Calculated properties

With PBEsol, we obtain for an isolated Sn solute atom in rhombohedral Hf4 N3 [R3m] a solution energy of Sn on the Hf site of 1.58 eV, an E_sol(Sn_Hf) at the solubility limit of 2.36 eV and a relaxation volume of Sn on the Hf site of 2.2 Å3.